DFT results

Task: estimate the HSEsol result for Pd2Rh2Cu (space group Cmcm).
Answer: electronic DOS in a window of about ±0.2 eV centered on the Fermi energy 1.013 states/eV per atom

Q: What does r²SCAN give for W5Al2CN2 (space group R-3m)?
A: The electronic DOS in a window of about ±0.2 eV centered on the Fermi energy is 0.602 states/eV per atom.

Task: estimate the TPSS result for TaAg2Al5 (space group I4/mmm).
Answer: electronic DOS in a window of about ±0.2 eV centered on the Fermi energy 0.319 states/eV per atom

Q: What does r²SCAN give for PtCu5Al4 (space group P3m1) (biaxial ε_∥ = -1.2%, (0001) plane) (remark: doubtful)?
A: The electronic DOS in a window of about ±0.2 eV centered on the Fermi energy is 0.283 states/eV per atom.

Task: estimate the GGA-PBEsol result for HfZrTaO6 (space group I4mm).
Answer: electronic DOS in a window of about ±0.2 eV centered on the Fermi energy 0.516 states/eV per atom

Task: estimate the GGA-PBEsol result for Ti4Fe5Ga (space group P4/mmm).
Answer: electronic DOS in a window of about ±0.2 eV centered on the Fermi energy 0.404 states/eV per atom

Q: What does TM give for RhNiCuAl2 (space group P3m1) (pressure: 3 GPa)?
A: The electronic DOS in a window of about ±0.2 eV centered on the Fermi energy is 0.478 states/eV per atom.

Task: estimate the HSE12s result for Nb2Rh2In (space group I4/mmm) (remark: doubtful: it relaxed to a cell whose proportions differ from the given one's by over 8%).
Answer: electronic DOS in a window of about ±0.2 eV centered on the Fermi energy 0.460 states/eV per atom

Task: estimate the r²SCAN result for GeSn6C (space group R3m).
Answer: electronic DOS in a window of about ±0.2 eV centered on the Fermi energy 0.287 states/eV per atom

Q: What does GGA-PBEsol give for VO2(R)?
A: The electronic DOS in a window of about ±0.2 eV centered on the Fermi energy is 0.507 states/eV per atom, the DOS spin polarization near E_F is 82.56 %, the G_H is 119.0 GPa, the VRH-averaged elastic modulus E is 307.9 GPa, the elastic stiffness c11 is 328.0 GPa and the elastic stiffness c12 is 242.7 GPa.

Q: What does SOGGA give for HfZr2CoNi2Al3 (space group Amm2) (+2% biaxial strain parallel to (001), zero out-of-plane strain)?
A: The electronic DOS in a window of about ±0.2 eV centered on the Fermi energy is 0.725 states/eV per atom, the E_strain is 12.29 meV per atom and the average in-plane normal stress (+ tensile, − compressive) is 6.284 GPa.

Q: What does r²SCAN give for Y4Rh2Co2BC (space group I4/mmm) (-1.5% uniaxial strain along [001])?
A: The electronic DOS in a window of about ±0.2 eV centered on the Fermi energy is 0.363 states/eV per atom, the DOS spin polarization near E_F is -13.60 % and the largest atomic spin magnetic moment is 0.967 Bohr magnetons.

Task: estimate the GGA-PBEsol result for AuAg8 (space group I4/mmm).
Answer: electronic DOS in a window of about ±0.2 eV centered on the Fermi energy 0.268 states/eV per atom

Q: What does r²SCAN give for Rh5Au (space group P4/mmm) (in the Rh5Ni lattice)?
A: The electronic DOS in a window of about ±0.2 eV centered on the Fermi energy is 1.141 states/eV per atom.

Q: What does LDA+SOC give for MnAg3 (space group Pm-3m) (remark: not the ground state)?
A: The electronic DOS in a window of about ±0.2 eV centered on the Fermi energy is 0.831 states/eV per atom, the largest atomic spin magnetic moment is 3.937 Bohr magnetons and the largest orbital moment magnitude on any atom is 0.007 Bohr magnetons.

Task: estimate the r²SCAN result for SrVS3 (space group Pm-3m) (on the lattice of SrSiS3).
Answer: electronic DOS in a window of about ±0.2 eV centered on the Fermi energy 0.671 states/eV per atom, DOS spin polarization near E_F 78.90 %, G_H 17.41 GPa, VRH-averaged elastic modulus E 48.88 GPa, elastic stiffness c11 90.54 GPa and elastic stiffness c12 81.44 GPa

Task: estimate the PBEsol+SOC result for SrMnSb (space group P4/nmm) (pressure: 4.5 GPa).
Answer: electronic DOS in a window of about ±0.2 eV centered on the Fermi energy 0.949 states/eV per atom, largest atomic spin magnetic moment 3.386 Bohr magnetons and largest orbital moment magnitude on any atom 0.044 Bohr magnetons

Q: What does HSE06 give for In3P2Sb (space group I4/mmm) (pressure: 2 GPa)?
A: The electronic DOS in a window of about ±0.2 eV centered on the Fermi energy is 0.382 states/eV per atom.

Q: What does r²SCAN give for Hf2WCo3AlGe2 (space group Pm)?
A: The electronic DOS in a window of about ±0.2 eV centered on the Fermi energy is 0.530 states/eV per atom.

Q: What does AM05 give for Ta3Ag (space group Pm-3n)?
A: The electronic DOS in a window of about ±0.2 eV centered on the Fermi energy is 1.485 states/eV per atom.

Q: What does HSE06 give for EuCu (space group P6_3/mmc)?
A: The electronic DOS in a window of about ±0.2 eV centered on the Fermi energy is 0.507 states/eV per atom, the DOS spin polarization near E_F is 27.36 % and the largest atomic spin magnetic moment is 7.011 Bohr magnetons.

Task: estimate the rev-vdW-DF2 result for Ga4S4SeTe (space group C2/m) (pressure: 12 GPa).
Answer: electronic DOS in a window of about ±0.2 eV centered on the Fermi energy 0.381 states/eV per atom

Task: estimate the rSCAN result for Co3Mo2Al (space group P4/mmm).
Answer: electronic DOS in a window of about ±0.2 eV centered on the Fermi energy 0.425 states/eV per atom

Task: estimate the GGA-PBEsol result for Rh2Pd3 (space group R-3m) (pressure: 8 GPa).
Answer: electronic DOS in a window of about ±0.2 eV centered on the Fermi energy 1.647 states/eV per atom